Ag2CdGeSe3Te [Cm, no. 8], +1.6% biaxial strain in the (010) plane, other dimensions held / r2SCAN meta-GGA / average nearest-neighbor distance ⟨d_NN⟩ 2.538 angstrom / smallest first-neighbour distance of tellurium 2.622 angstrom / maximum first-shell bond length around tellurium 2.875 angstrom
CrAl2ScN [P4/mmm, no. 123], on the lattice of CrFe2ScN / GGA-PBEsol / average nearest-neighbor distance ⟨d_NN⟩ 2.056 angstrom / ⟨d⟩ from the Al site to its 2 NNs 1.895 angstrom
MgScCu2 [P6_3/mmc, no. 194], on the lattice of MgLaCu2 / GGA-PBEsol / average nearest-neighbor distance ⟨d_NN⟩ 2.814 angstrom / ⟨d⟩ from the Sc site to its 8 NNs 2.988 angstrom
NbAuAl2 [P4/mmm, no. 123], +2% biaxial strain in the (100) plane, other dimensions held / r2SCAN meta-GGA / average nearest-neighbor distance ⟨d_NN⟩ 2.821 angstrom / smallest first-neighbour distance of aluminum 2.821 angstrom / maximum first-shell bond length around aluminum 2.956 angstrom
Ba2SeTe [R-3m], on the lattice of Pb2SeTe / GGA-PBEsol / average nearest-neighbor distance ⟨d_NN⟩ 3.101 angstrom / ⟨d⟩ from the Ba site to its 6 NNs 3.136 angstrom
MgZn6Se6Te [R3m, no. 160], on the lattice of MgCd6Se6Te / r2SCAN meta-GGA / average nearest-neighbor distance ⟨d_NN⟩ 2.628 angstrom / ⟨d⟩ from the Zn site to its 4 NNs 2.654 angstrom
Sn3Si5GeC3 [Cm, no. 8], +3% biaxial strain in the (001) plane, other dimensions held / r2SCAN meta-GGA / average nearest-neighbor distance ⟨d_NN⟩ 2.134 angstrom / smallest first-neighbour distance of carbon 1.905 angstrom / maximum first-shell bond length around carbon 2.309 angstrom
Au2SnSb [R-3m, no. 166], +1.5% biaxial strain in the (11-20) plane, other dimensions held / r2SCAN meta-GGA / average nearest-neighbor distance ⟨d_NN⟩ 2.868 angstrom / smallest first-neighbour distance of antimony 2.867 angstrom / maximum first-shell bond length around antimony 2.885 angstrom
BaCu3In [I4mm], on the lattice of BaAg3In / r2SCAN meta-GGA / average nearest-neighbor distance ⟨d_NN⟩ 2.816 angstrom / average distance from the Cu site to the atoms in its nearest-neighbour shell 2.732 angstrom
ZrO2 [P42/nmc], +4.5% shear strain between [100] and [001] / r2SCAN meta-GGA / average nearest-neighbor distance ⟨d_NN⟩ 2.071 angstrom / smallest first-neighbour distance of oxygen 2.068 angstrom / maximum first-shell bond length around oxygen 2.081 angstrom
BaS2 [Immm], +3.6% biaxial strain in the (010) plane, other dimensions held / HSE06 hybrid DFT / average nearest-neighbor distance ⟨d_NN⟩ 2.498 angstrom / smallest first-neighbour distance of sulfur 2.096 angstrom / maximum first-shell bond length around sulfur 2.096 angstrom
Hf3S3SeTe2 [P31m, no. 157], +3.38% shear strain between [11-20] and [0001] / r2SCAN+D3(BJ) / average nearest-neighbor distance ⟨d_NN⟩ 2.628 angstrom / smallest first-neighbour distance of tellurium 2.877 angstrom / maximum first-shell bond length around tellurium 2.884 angstrom